Simulation summary

[MACE-MPA-0 (machine-learned potential)] Sc2RhGeSi(001) slab (C2/m), 8.4 Å film: surface formation energy = 1.1 J m-2